Computed values

Mo(110) surface with a 1/2 ML (2×1) oxygen overlayer in threefold sites, intact adsorbed tricarbonyl(2,3-dimethylbutadiene)ruthenium, at a coverage of 0.89/nm² | r²SCAN on r²SCAN+rVV10 geometries (remark: at best metastable, as a reacted form is lower) | work function (WF) of the surface with the adsorbed species: 4.22 eV
bare Ru(0001) slab, reacted SiH2 (split into SiH (on Ru) and H (on Ru)), at a coverage of 0.99/nm² | r²SCAN on r²SCAN+rVV10 geometries (remark: other products may be lower) | work function (WF) of the surface with the adsorbed species: 4.97 eV
bare Ir(111), intact adsorbed TiF4, coverage 0.98 per nm² | r²SCAN on r²SCAN+rVV10 geometries | work function (WF) of the surface with the adsorbed species: 6.23 eV